DFT results

Hf4VRuN4 (Cm) by r²SCAN → density of states within about 0.2 eV of the Fermi level 0.456 states/eV per atom
Ru5CuGa4 (#123) by GGA-PBEsol → formation energy -0.15 eV per atom
A15 V3Ni, -3% [111] uniaxial strain by vdW-DF2 → calculated band gap 0.00 eV; vs experiment: unstrained V3Ni (A15, Pm-3n): band gap = 0 eV (a metal, no gap)
PbCd6S3Se4 (#160) by vdW-DF (remark: doubtful: it includes the strain energy of another functional's geometry) → formation energy -0.58 eV per atom